TPSS gives a (110)-oriented surface of pyrite-type GeN₂ (slab thickness = 9.9 Å) a work function φ of 4.9 eV.

r2SCAN+rVV10+SOC predicts that a (100)-oriented surface of BaAg₃Sn (space group I4mm, tetragonal) (slab thickness = 7.4 Å) has a work function φ of 3.7 eV.

r2SCAN+rVV10 gives the (101) surface of V5MnRu4 (space group P4/mmm) (11.5 Å film) a work function φ of 4.1 eV.

HSE06 predicts that a (100)-oriented surface of MgTi₂Pt₂ (space group P4/mbm, tetragonal) (slab thickness = 3.8 Å) has a work function φ of 3.9 eV.

HSE12 gives a (110)-oriented surface of Zr₅TiZn₄ (space group P4/mmm, tetragonal) (slab thickness = 9.2 Å) a work function φ of 4.2 eV.

r2SCAN-L predicts that a (100)-oriented surface of Ni₅Al₃ (space group Pbam, orthorhombic) (slab thickness = 7.4 Å) has a work function φ of 4.4 eV.

PBEsol gives a (001)-oriented surface of YPdAl (space group Pnma, orthorhombic) (slab thickness = 15.3 Å) a work function φ of 3.3 eV.

HSE06 predicts that the (001) surface of Ag2PO4 (space group Fddd) (14.8 Å film) has a work function φ of 8.0 eV.